Computed values

r2SCAN with HSE06 band edges run on Mg8B5N10I (space group Imma, no. 74), B_N center, 16j, frac. coords. 0.14 0.12 0.1 (remark: further charges may be stable) finished: zero phonon line (electron capture at charge +1) = 2.03 eV, relaxation energy (electron capture at charge +1) = 2.22 eV